Formula	Symmetry	System	Functional	Remark	Result
Aurivillius-phase SrBi2Ta2O9	Cmc21	Cr_{i} center	DFT (r2SCAN)	a lower state may be missing	local moment on the Cr atom (charge +5, in its PAW sphere) 0.99 μB; local moment on the Cr atom (charge +4, in its PAW sphere) 1.75 μB; local moment on the Cr atom (charge +3, in its PAW sphere) 2.47 μB; local moment on the Cr atom (charge +2, in its PAW sphere) 2.83 μB; local moment on the Cr atom (charge +1, in its PAW sphere) 2.67 μB
Si2CN4	Aea2	Cr_{C} center	DFT (r2SCAN)	-	local moment on the Cr atom (charge 0, in its PAW sphere) 1.92 μB; local moment on the Cr atom (charge -2, in its PAW sphere) 1.86 μB; local moment on the Cr atom (charge -3, in its PAW sphere) 0.96 μB